Simulation summary

compound & space group & case & theory & remark & result \\
\hline
van der Waals stack of 4 MoS$_{2}$ monolayers arranged as AbA/BcB/CbC/BcB & - & site letters run upward through the stack, cations lowercase and anions uppercase & optB86b-vdW & not checked against measurements; this method probably binds layers somewhat too strongly & interlayer E$_{bind}$ (per interface) 25.30 meV/Å^2 \\
CH$_{3}$ on the Ir(111) surface at a hexafluoroacetylacetonate precoverage of 1.9 nm⁻² & - & 1.61 nm² cell, hfac: hexafluoroacetylacetonate & rev-vdW-DF2 & this method missed its lab check on clean surfaces & binding energy to the surface (negative if bound) -2.07 eV \\
HfO$_{2}$ & Pca2$_{1}$ & Sr–Sr complex (Sr$_{Hf}$–Sr$_{Hf}$), charge 0, spin 1, about C1 symmetry, nucleus: O with 1 O at 2.07 Å, 2 Hf at 2.10 to 2.11 Å and 1 Sr at 2.32 Å, with the most spin & PBEsol on HSE06 geometries & the electron may be partly the host's own & isotropic part of the ¹⁷O hyperfine tensor -19.3 MHz; ¹⁷O anisotropic HFCC A$_{aniso}$ (A∥ = A$_{iso}$ + 2A_aniso) -40.4 MHz; e²qQ/h for ¹⁷O -7.67 MHz; Voronoi atomic spin population ρ 0.518 electrons \\
CHOH adsorbed on Mo(110) precovered with 1.7 C6H6 per nm² & - & 1.75 nm² cell & r2SCAN+rVV10//rev-vdW-DF2 & the same calculation in rev-vdW-DF2 missed its lab check on clean surfaces & formation energy w.r.t. CH$_{4}$(g) + H$_{2}$O(g) + H$_{2}$(g) 1.16 eV \\
Al(CH$_{3}$)Cl–Cl bond-breaking step Al(CH$_{3}$)Cl$_{2}$* → Al(CH$_{3}$)Cl* + Cl* on Al-terminated D023-ZrAl$_{3}$(110) & - & - & rev-vdW-DF2 & this method puts whole depositions too far uphill & reaction energy for separately adsorbed reactants and products 0.00 eV \\
a-HfO$_{2}$/a-SiO$_{2}$ stack & - & O atom (bonded to 1 O at 1.45 Å and 3 Hf at 2.19 to 2.27 Å; bonded to the added O; 3.0 Å into the amorphous HfO2 from the interface) at interstitial O (charge 0; 3.4 Å into the amorphous HfO2 from the interface) in a stack & HSE06 ΔSCF & atoms' shifts narrowly missed their lab check; one small model of the interface & O 1s core-electron binding energy shift (ΔCEBE), zeroed at the interior average of the amorphous HfO$_{2}$ film without the defect 2.76 eV \\
zinc-blende GaSb & - & antisite Sb on the Ga sublattice, total spin moment of 0 μB in the +2 charge state and 1 μB in the +1 charge state & hybrid DFT (HSE06) & such values missed their lab check & Franck–Condon shift d$_{FC}$ in charge state +2, from the geometry of charge state +1 0.09 eV; dimensionless Huang–Rhys coupling constant S for the defect relaxing in charge state +2 from its charge +1 geometry 6.3; effective phonon energy at charge +2, +2/+1 configuration coordinate 13 meV; Franck–Condon shift d$_{FC}$ in charge state +1, from the geometry of charge state +2 0.09 eV; dimensionless Huang–Rhys coupling constant S for the defect relaxing in charge state +1 from its charge +2 geometry 6.3; effective phonon energy at charge +1, +2/+1 configuration coordinate 13 meV \\
Cl on PtSi(011) (b < a < c), Si-terminated and precovered with 17.7 Pt adatoms/nm² & - & supercell area of 1.58 nm² & rev-vdW-DF2 & this method missed its lab check on clean surfaces & binding energy to the surface (negative if bound) -3.07 eV; adsorption energy penalty vs. the clean surface (positive = weaker binding) 0.75 eV \\